Simulation summary

antimonselite (Sb₂Se₃), strontium substitutional on antimony, 4c site, 6-fold coordinated by selenium, average site–Se distance 2.95 Å by hybrid DFT (HSE06) => nearest-neighbour distance dNN of Sr (neighbour: Se), charge +1 3.05 Å, Sr dopant offset from the lattice site at q = +1 0.73 Å, nearest-neighbour distance dNN of Sr (neighbour: Se), charge -1 3.07 Å, Sr dopant offset from the lattice site at q = -1 0.46 Å